At the SevenNet-0 (machine-learned potential) level, CuTiGe in #139 shows a shear modulus (Hill average) of 28.62 GPa, a Young's modulus (Hill average) of 78.90 GPa, an elastic constant C11 of 146.3 GPa, an elastic constant C12 of 110.4 GPa, an elastic constant C13 of 75.55 GPa and an elastic constant C33 of 161.0 GPa.
According to GGA-PBEsol, ordered GaP₀.₂Sb₀.₈ in #82 has a calculated widest gap near the Fermi level of 0.294 eV and a calculated gap between filled and empty levels of 0.294 eV.
At the PET-OMat-S+D3(BJ) (machine-learned potential) level, a Co(Hg) center in β-HgS in #216 (1/16 substitution) shows a substitution energy of 0.09 eV.
At the r²SCAN+rVV10 level, the (100) face of Ru₂Ir₃Co₂ in #12 (8.7 Å thick film) shows a net moment of 0.54 μB per atom.
According to LDA, a V(Cs)⁰ center in CsHg₂InTe₄ in #23 (32 atoms/cell) has a calculated widest gap near the Fermi level of 1.341 eV and a calculated gap between filled and empty levels of 0.000 eV.
At the PBEsol+D4 level, AuInTe₂ in #49 (remark: doubtful: it relaxed to a cell whose proportions differ from the given one's by over 8%) shows a volume of 29.2 Å³ per atom.
At the r²SCAN+SOC level, a Si(P) center in BaScP₂O₈ in #164 (1/6 substitution) shows a density of states within about 0.4 eV of the Fermi level of 0.704 states/eV per atom.
According to r²SCAN, Ba₃Sr₂In₄ in #164 has a density of states within about 0.2 eV of the Fermi level of 0.707 states/eV per atom.
According to r²SCAN, a Sn(Ga) center in Sr₂Ni₉Ga in #65 (1/4 substitution) (remark: doubtful) has a substitution energy of 0.40 eV.
At the GGA-PBEsol level, a Li(Cu) center (site 2 of 5) in NiAg₂Cu₅ in #160 (with 20% lithium) shows a density of states within about 0.4 eV of the Fermi level of 0.450 states/eV per atom, a spin polarisation near the Fermi level of -6.59 %, a net spin moment of the cell of 0.102 μB and a largest spin moment on one atom of 0.125 μB.
At the r²SCAN+SOC level, a V(Cl)⁰ center in a sheet of RuTlOCl₄ (28 atoms/cell) (remark: doubtful) shows a work function of 6.72 eV.
According to r²SCAN, an Al(Cu)⁰ center in theta-Al₂Cu in #140 (Al-rich case, periodic cell with 24 atoms) has a defect formation energy of 0.45 eV.
According to PET-OMat-S (machine-learned potential), a V(Nb)⁰ center (site 1 of 4) in Ta₂Nb₄C₃ in #8 (27-atom supercell, referenced to the pure elements) has a defect formation energy of 4.14 eV.
According to LDA, K₂PtTeSe in #12 (remark: doubtful) has a mean electron mass of 0.41 electron masses.
According to SevenNet-l3i5 (machine-learned potential), NiCo3Ru in Cmcm has a shear modulus (Hill average) of 72.71 GPa, a Young's modulus (Hill average) of 197.7 GPa, a highest zone-centre vibration of the computed cell of 315.4 cm⁻¹, an energy of mixing from NiRu4 and NiCo4 in the I4/mmm structure of 38.19 meV/atom, a Poisson's ratio (Hill average) of 0.359 and a longitudinal speed of sound in a polycrystal of 5.822 km/s.
At the r²SCAN+D3(BJ) level, Y2ScH3I6 in Cm shows a bulk modulus of 27 GPa.
According to r²SCAN, CsKNiC₄N₄ in #15 has a calculated widest gap near the Fermi level of 3.386 eV and a calculated gap between filled and empty levels of 3.386 eV.
At the MACE-MPA-0 (machine-learned potential) level, ordered Ta₀.₃₇₅Nb₀.₆₂₅ in #123 shows a lowest optical phonon at the zone centre (negative if imaginary) of 22.19 cm⁻¹.
At the sX-LDA level, a (100) surface slab of TlHF₂ (around 9 Å in thickness, indices relative to the ordered structure's axes, outermost F exchanged for Cl) shows an ionization potential of 7.93 eV.
According to r²SCAN, an Al(Ga) center in SrGaSi in #187 (1/8 substitution) has a lattice constant a of 4.189 Å, a lattice constant c of 4.740 Å, a mean distance from the doped site to its 3 nearest neighbours of 2.429 Å and a change in volume per atom of 0.588 %.
According to HSE, a Si(Ga) center in GaBPAs in #160 (-1.2% biaxial strain in the (0001) plane (indexed on the ordered cell), 1 in 7) has a calculated widest gap near the Fermi level of 1.157 eV and a calculated gap between filled and empty levels of 0.000 eV.
According to r²SCAN, a V(C)⁰ center (next to 3 Si and 1 Sn) in ordered Sn₀.₅Si₁.₅GeC in #156 (32-atom supercell, referenced to the pure elements) has a defect formation energy of 0.24 eV.
According to LDA (VWN), WPt₃ in #139 has a calculated band gap of 0.00 eV.
According to GGA-PBEsol, In4AlSb5 in I-4m2 has a volume of 33.5 Å³ per atom.